First-principles data

crystal & space group & system & theory & remark & result \\
\hline
cubic Hf3N4 & I-43d & N vacancy & DD-RSH-CAM & further charges may be stable & transition level ε(3+/2+) measured from the VBM 0.55 eV; transition level ε(3+/2+) measured down from the CBM 1.33 eV; transition level ε(2+/1+) measured from the VBM 0.81 eV; transition level ε(2+/1+) measured down from the CBM 1.06 eV; transition level ε(1+/0) measured from the VBM 1.87 eV; transition level ε(1+/0) measured down from the CBM 0.00 eV \\
Ba5Cr5O14 & C2/m & Ba and Cr on each other's sites, charge: 0 & r2SCAN+U & ends as another defect, in which an exchanged atom lies far from the site that it was given & energy cost of swapping two nearby atoms 4.54 eV \\
ZrSnS3 & Pnma & (101) surface, ending in Sn over S and S & r2SCAN+rVV10 & - & surface energy γ 0.29 J/m² \\
2H-WSe2 & P63/mmc & vacancy of Se next to interstitial H & HSE06 hybrid DFT & - & transition level ε(1+/0) measured from the VBM 0.41 eV; transition level ε(1+/0) measured down from the CBM 1.04 eV; transition level ε(0/1-) measured from the VBM 1.03 eV; transition level ε(0/1-) measured down from the CBM 0.42 eV \\